Calculated properties

We ran r²SCAN on BAlN2 in Pca2_1 and found that its longest distance from B to its first shell of neighbours is 1.616 Å.

We ran r²SCAN+rVV10 on GaBN2 in Aem2 (at 1 gigapascals) and found that its longest distance from B to its first shell of neighbours is 1.470 Å and its change in volume is -2.263 %.

We ran HSE06 on MgB4 in Pnma (+1.2% biaxial strain in the (100) plane) and found that its longest distance from B to its first shell of neighbours is 1.827 Å and its strain normal to the (100) plane is -0.950 %.

When Cr6FeCoB4 in Amm2 (-0.8% biaxial strain in the (001) plane) is calculated with r²SCAN, the longest distance from B to its first shell of neighbours is 2.194 Å and the strain normal to the (001) plane is 0.537 %.